DFT results

Hf2ZrSe4Te2 [C2/m] by LAK → density of states N(E) averaged over approximately EF ± 0.4 eV 0.126 states/eV per atom
HfTiN2 [P-3m1], carbon-on-nitrogen substitution, 12.5% C-doped by DFT-r2SCAN → density of states N(E) averaged over approximately EF ± 0.4 eV 0.298 states/eV per atom
Ta3W3C5 [Cm] by DFT-PBEsol → density of states N(E) averaged over approximately EF ± 0.4 eV 0.394 states/eV per atom
TiTaSi2 [Immm], zirconium-on-titanium substitution, 1 out of 8 by DFT-PBEsol → density of states N(E) averaged over approximately EF ± 0.4 eV 0.498 states/eV per atom